Calculated properties

HfZr2GeO8 in I-42m; PET-OMAD-S (machine-learned potential); mixing energy relative to Zr3GeO8 and Hf3GeO8 in the I-42m structure: -0.103 meV/atom